{"formula": "conversion of adsorbed AlH(CH3)2 and adsorbed IrF6 into adsorbed AlH(CH3)2F and adsorbed IrF5 on Al/Ir-terminated IrAl(110)", "xc": "harmonic transition-state theory on optB88-vdW//rev-vdW-DF2", "remark": "the same calculation in rev-vdW-DF2 missed its lab check on barriers; a bond is so stretched that an adsorbate may be little more than its pieces; the surface itself rearranges; the barrier may be far too high, as the path may not begin at the reactant's lowest pose; the saddle is mainly another motion than the bond's breaking; further bonds break past the saddle", "log10 of the forward rate constant in s⁻¹ (200 °C, per site at unit coverages)": 3.4, "log10 of the forward rate constant in s⁻¹ (300 °C, per site at unit coverages)": 5.0, "log10 of the forward rate constant in s⁻¹ (400 °C, per site at unit coverages)": 6.1}
{"formula": "TaI5* + AlH2* → TaI4* + AlH2I* on Al3Ta(110) (Al termination)", "xc": "harmonic transition-state theory on RPBE//rev-vdW-DF2", "remark": "a lower minimum lies just before the saddle; further bonds break past the saddle", "log10 of the forward rate constant in s⁻¹ (200 °C, per site at unit coverages)": 10.6, "log10 of the forward rate constant in s⁻¹ (300 °C, per site at unit coverages)": 10.9, "log10 of the forward rate constant in s⁻¹ (400 °C, per site at unit coverages)": 11.1}
{"formula": "RuH2 + H → RuH + H2 reaction with all species adsorbed on Ru(0001)", "xc": "harmonic transition-state theory on optB88-vdW//rev-vdW-DF2", "remark": "the same calculation in rev-vdW-DF2 missed its lab check on barriers", "log10 of the forward rate constant in s⁻¹ (200 °C, per site at unit coverages)": 3.9, "log10 of the forward rate constant in s⁻¹ (300 °C, per site at unit coverages)": 5.9, "log10 of the forward rate constant in s⁻¹ (400 °C, per site at unit coverages)": 7.2, "log10 of the backward rate constant in s⁻¹ (300 °C, per site at unit coverages)": 10.3}
{"formula": "elementary step CHNH* + * → CH* + NH* on Si-terminated NbSi2(10-12)", "xc": "harmonic transition-state theory on r2SCAN+rVV10//rev-vdW-DF2", "remark": "the same calculation in rev-vdW-DF2 missed its lab check on barriers", "log10 of the forward rate constant in s⁻¹ (200 °C)": 7.1, "log10 of the forward rate constant in s⁻¹ (300 °C)": 8.2, "log10 of the forward rate constant in s⁻¹ (400 °C)": 9.0}
{"formula": "reaction Ru(cyclo[C(CHCH3)CHCHCHCH])* → Ru* + cyclo[C(CHCH3)CHCHCHCH]* on Al-terminated RuAl(100) precovered with 7.4 Al per nm²", "case": "1.07 nm² cell", "xc": "harmonic transition-state theory on rev-vdW-DF2", "remark": "this method missed its lab check on clean surfaces' barriers; a lower path, on which other bonds change too, may exist; only an estimate, as no saddle converged", "log10 of the forward rate constant in s⁻¹ (200 °C)": -8.5, "log10 of the forward rate constant in s⁻¹ (300 °C)": -4.7, "log10 of the forward rate constant in s⁻¹ (400 °C)": -2.0}
{"formula": "C2H5(a) → CH3CH(a) + H(a) on the W(110) facet", "xc": "harmonic transition-state theory on r2SCAN+rVV10//rev-vdW-DF2", "remark": "the same calculation in rev-vdW-DF2 missed its lab check on barriers", "log10 of the forward rate constant in s⁻¹ (200 °C)": 9.5, "log10 of the forward rate constant in s⁻¹ (300 °C)": 10.2, "log10 of the forward rate constant in s⁻¹ (400 °C)": 10.6, "log10 of the backward rate constant in s⁻¹ (300 °C, per site at unit coverages)": 4.1}
{"formula": "reaction HMe-amd* → Me-amd* + H* on Si-terminated IrSi(011) (axes b < a < c)", "case": "HMe-amd: N,N'-dimethylacetamidine, Me-amd: N,N'-dimethylacetamidinate", "xc": "harmonic transition-state theory on RPBE//rev-vdW-DF2", "log10 of the forward rate constant in s⁻¹ (200 °C)": 6.0, "log10 of the forward rate constant in s⁻¹ (300 °C)": 7.3, "log10 of the forward rate constant in s⁻¹ (400 °C)": 8.1, "log10 of the backward rate constant in s⁻¹ (300 °C, per site at unit coverages)": 5.9, "log10 of the reaction probability per collision from the gas (300 °C)": -1.3}
{"formula": "the reaction Al(CH3)3* → Al(CH3)2* + CH3* on Al/Sc-terminated Al3Sc(111) precovered with 10.3 Sc per nm²", "case": "1.16 nm² cell", "xc": "harmonic transition-state theory on RPBE//rev-vdW-DF2", "remark": "the surface itself rearranges; the program warned about an electronic state; the barrier may be too high, as the path starts above the reactants' lowest state; may be too fast, as any rise to the separated fragments isn't counted", "log10 of the forward rate constant in s⁻¹ (200 °C)": 5.2, "log10 of the forward rate constant in s⁻¹ (300 °C)": 6.7, "log10 of the forward rate constant in s⁻¹ (400 °C)": 7.7}
{"formula": "the reaction CHCHCO* → C2H2* + CO* on Rh(211)", "xc": "harmonic transition-state theory on r2SCAN+rVV10//rev-vdW-DF2", "remark": "the same calculation in rev-vdW-DF2 missed its lab check on barriers; the slab's lower magnetic state isn't used", "log10 of the forward rate constant in s⁻¹ (200 °C)": 9.2, "log10 of the forward rate constant in s⁻¹ (300 °C)": 9.9, "log10 of the forward rate constant in s⁻¹ (400 °C)": 10.5, "log10 of the backward rate constant in s⁻¹ (300 °C, per site at unit coverages)": -1.0}
{"formula": "the reaction MoF* → Mo* + F* on Mo(111)", "xc": "harmonic transition-state theory on rev-vdW-DF2", "remark": "this method missed its lab check on barriers", "log10 of the forward rate constant in s⁻¹ (200 °C)": 7.8, "log10 of the forward rate constant in s⁻¹ (300 °C)": 8.7, "log10 of the forward rate constant in s⁻¹ (400 °C)": 9.3, "log10 of the backward rate constant in s⁻¹ (300 °C, per site at unit coverages)": 10.8}
{"formula": "reaction AlH2(iPr-amd)* → AlH2* + iPr-amd* on Al/Co-terminated CoAl(110)", "case": "iPr-amd: N,N'-diisopropylacetamidinate", "xc": "harmonic transition-state theory on r2SCAN+rVV10//rev-vdW-DF2", "remark": "the same calculation in rev-vdW-DF2 missed its lab check on barriers; only an estimate, as no saddle converged; the slab's lower magnetic state isn't used; further bonds break past the saddle", "log10 of the forward rate constant in s⁻¹ (200 °C)": -25.3, "log10 of the forward rate constant in s⁻¹ (300 °C)": -18.5, "log10 of the forward rate constant in s⁻¹ (400 °C)": -13.8, "log10 of the backward rate constant in s⁻¹ (300 °C, per site at unit coverages)": -6.0, "log10 of the reaction probability per collision from the gas (300 °C)": 0.0}
{"formula": "reaction Ti(CH3CH(CH3)O)4* → Ti(CH3CH(CH3)O)3(CH3C(CH3)O)* + H* on Al-terminated γ-TiAl(110)", "xc": "harmonic transition-state theory on r2SCAN+rVV10//rev-vdW-DF2", "remark": "the same calculation in rev-vdW-DF2 missed its lab check on barriers; the slab's lower magnetic state isn't used", "log10 of the forward rate constant in s⁻¹ (200 °C)": -2.5, "log10 of the forward rate constant in s⁻¹ (300 °C)": 0.3, "log10 of the forward rate constant in s⁻¹ (400 °C)": 2.4, "log10 of the backward rate constant in s⁻¹ (300 °C, per site at unit coverages)": 1.9, "log10 of the reaction probability per collision from the gas (300 °C)": 0.0}
{"formula": "surface reaction HCl(ads) → Cl(ads) + H(ads) on Al-terminated θ-CuAl2(001)", "xc": "harmonic transition-state theory on rev-vdW-DF2", "remark": "this method missed its lab check on barriers", "log10 of the forward rate constant in s⁻¹ (200 °C)": 12.0, "log10 of the forward rate constant in s⁻¹ (300 °C)": 12.0, "log10 of the forward rate constant in s⁻¹ (400 °C)": 12.0, "log10 of the backward rate constant in s⁻¹ (300 °C, per site at unit coverages)": -0.4, "log10 of the reaction probability per collision from the gas (300 °C)": -0.4}
{"formula": "Langmuir–Hinshelwood step cyclo[CH(O)CHCHCHCH](a) + O(a) → cyclo[CCHCH(O)CHCH](a) + OH(a) over Ir(211)", "xc": "harmonic transition-state theory on RPBE//rev-vdW-DF2", "remark": "a much lower path may exist", "log10 of the forward rate constant in s⁻¹ (200 °C, per site at unit coverages)": -12.2, "log10 of the forward rate constant in s⁻¹ (300 °C, per site at unit coverages)": -7.8, "log10 of the forward rate constant in s⁻¹ (400 °C, per site at unit coverages)": -4.7, "log10 of the backward rate constant in s⁻¹ (300 °C, per site at unit coverages)": -1.4}
{"formula": "dissociation of adsorbed CH3CH into adsorbed CH3C and H on the Co/Si-terminated CoSi(100) surface", "xc": "harmonic transition-state theory on r2SCAN+rVV10//rev-vdW-DF2", "remark": "the same calculation in rev-vdW-DF2 missed its lab check on barriers; the slab's lower magnetic state isn't used", "log10 of the forward rate constant in s⁻¹ (200 °C)": 6.1, "log10 of the forward rate constant in s⁻¹ (300 °C)": 7.4, "log10 of the forward rate constant in s⁻¹ (400 °C)": 8.4, "log10 of the backward rate constant in s⁻¹ (300 °C, per site at unit coverages)": 8.9}
{"formula": "reaction Ta((CH3)3CN)(N(CH3)2)2(NH)* → Ta((CH3)3CN)(HN(CH3)2)(N(CH3)2)N* on N-terminated ε-TaN(10-11)", "xc": "harmonic transition-state theory on r2SCAN+rVV10//rev-vdW-DF2", "remark": "the same calculation in rev-vdW-DF2 missed its lab check on barriers", "log10 of the forward rate constant in s⁻¹ (200 °C)": 1.7, "log10 of the forward rate constant in s⁻¹ (300 °C)": 3.8, "log10 of the forward rate constant in s⁻¹ (400 °C)": 5.3, "log10 of the backward rate constant in s⁻¹ (300 °C)": 4.0}
{"formula": "Al(CH3CH(CH2)CH3)2(Cp)* → Al(CH3CH(CH2)CH3)(Cp)* + CH3CH(CH2)CH3* on the Al/Ni-terminated NiAl(110) surface", "xc": "harmonic transition-state theory on optB88-vdW//rev-vdW-DF2", "remark": "the same calculation in rev-vdW-DF2 missed its lab check on barriers; the saddle has no imaginary mode on a rigid slab", "log10 of the forward rate constant in s⁻¹ (200 °C)": 11.4, "log10 of the forward rate constant in s⁻¹ (300 °C)": 11.5, "log10 of the forward rate constant in s⁻¹ (400 °C)": 11.6, "log10 of the backward rate constant in s⁻¹ (300 °C, per site at unit coverages)": 9.5, "log10 of the reaction probability per collision from the gas (300 °C)": 0.0}
{"formula": "the reaction CHNH* → HCN* + H* on Al/Rh-terminated RhAl(110)", "xc": "harmonic transition-state theory on rev-vdW-DF2", "remark": "this method missed its lab check on barriers; further bonds break past the saddle", "log10 of the forward rate constant in s⁻¹ (200 °C)": 0.2, "log10 of the forward rate constant in s⁻¹ (300 °C)": 2.7, "log10 of the forward rate constant in s⁻¹ (400 °C)": 4.5, "log10 of the backward rate constant in s⁻¹ (300 °C, per site at unit coverages)": 1.9}
{"formula": "*CHNH2 decomposition to *NH2 + *CH over the Si-terminated (021) facet of ZrSi2 (lattice constants c < a < b)", "xc": "harmonic transition-state theory on rev-vdW-DF2", "remark": "this method missed its lab check on barriers", "log10 of the forward rate constant in s⁻¹ (200 °C)": -0.1, "log10 of the forward rate constant in s⁻¹ (300 °C)": 2.2, "log10 of the forward rate constant in s⁻¹ (400 °C)": 3.9, "log10 of the backward rate constant in s⁻¹ (300 °C, per site at unit coverages)": -11.2}
{"formula": "AlH* → Al* + H* on Al-terminated Al3Ti(110)", "xc": "harmonic transition-state theory on r2SCAN+rVV10//rev-vdW-DF2", "remark": "the same calculation in rev-vdW-DF2 missed its lab check on barriers", "log10 of the forward rate constant in s⁻¹ (200 °C)": 5.0, "log10 of the forward rate constant in s⁻¹ (300 °C)": 6.4, "log10 of the forward rate constant in s⁻¹ (400 °C)": 7.4, "log10 of the backward rate constant in s⁻¹ (300 °C, per site at unit coverages)": 7.4}
{"formula": "surface decomposition of CH3C(CH2)(CH3)N* to CH3C(CH2)CH3* + N* on the Si termination of Mo3Si(110)", "xc": "harmonic transition-state theory on RPBE//rev-vdW-DF2", "log10 of the forward rate constant in s⁻¹ (200 °C)": 5.3, "log10 of the forward rate constant in s⁻¹ (300 °C)": 6.9, "log10 of the forward rate constant in s⁻¹ (400 °C)": 8.0, "log10 of the backward rate constant in s⁻¹ (300 °C, per site at unit coverages)": 10.9}
{"formula": "breakdown of Ti(NH3)Cl already adsorbed on N/Ti-terminated TiN(100) into TiCl* and NH3*", "xc": "harmonic transition-state theory on r2SCAN+rVV10//rev-vdW-DF2", "remark": "the same calculation in rev-vdW-DF2 missed its lab check on barriers", "log10 of the forward rate constant in s⁻¹ (200 °C)": 8.0, "log10 of the forward rate constant in s⁻¹ (300 °C)": 8.9, "log10 of the forward rate constant in s⁻¹ (400 °C)": 9.4, "log10 of the backward rate constant in s⁻¹ (300 °C, per site at unit coverages)": 11.2}
{"formula": "the reaction Rh(Me-amd)(CO)2* → Rh(CH3NC(CH2)NCH3)(CO)2* + H* on Si-terminated MnP-type RhSi(011) (axes b < a < c)", "case": "Me-amd: N,N'-dimethylacetamidinate", "xc": "harmonic transition-state theory on rev-vdW-DF2", "remark": "this method missed its lab check on barriers", "log10 of the forward rate constant in s⁻¹ (200 °C)": 1.2, "log10 of the forward rate constant in s⁻¹ (300 °C)": 3.0, "log10 of the forward rate constant in s⁻¹ (400 °C)": 4.2, "log10 of the backward rate constant in s⁻¹ (300 °C, per site at unit coverages)": 4.3, "log10 of the reaction probability per collision from the gas (300 °C)": 0.0}
{"formula": "reaction between surface-bound ZnI and H that leaves Zn and HI adsorbed on the (111) plane of copper", "xc": "harmonic transition-state theory on r2SCAN+rVV10//rev-vdW-DF2", "remark": "the same calculation in rev-vdW-DF2 missed its lab check on barriers; a lower minimum lies just before the saddle; only an estimate, as no saddle converged", "log10 of the forward rate constant in s⁻¹ (200 °C, per site at unit coverages)": -4.3, "log10 of the forward rate constant in s⁻¹ (300 °C, per site at unit coverages)": -1.0, "log10 of the forward rate constant in s⁻¹ (400 °C, per site at unit coverages)": 1.3}